Simulation summary

Formula, Space group, Method, rms displacement u_rms of Mg along [100] at T = 298 K [Å], b-axis RMS displacement of Mg at 298 K [Å], 298 K rms displacement ⟨u_c²⟩^(1/2) of magnesium atoms [Å], rms displacement u_rms of Hg along [100] at T = 298 K [Å], b-axis RMS displacement of Hg at 298 K [Å], 298 K rms displacement ⟨u_c²⟩^(1/2) of mercury atoms [Å]
Mg₂HgSe₃, "Cc, No. 9", r2SCAN+rVV10, 0.133, 0.132, 0.132, 0.171, 0.175, 0.176